Formula, Symmetry, Functional, Density of electronic states g(E) within roughly 0.4 eV on either side of the Fermi level [states/eV per atom], Polycrystalline shear modulus in the Voigt-Reuss-Hill approximation [GPa], Hill-averaged Young's modulus [GPa], Γ-point frequency of the computational cell's topmost phonon branch [cm^-1], ν_H, Aggregate compressional wave velocity V_P [km/s]
SnIn₅Ni₂Sr₂, No. 5, PBEsol, 0.507, 22.93, 60.97, 230.0, 0.329, 3.616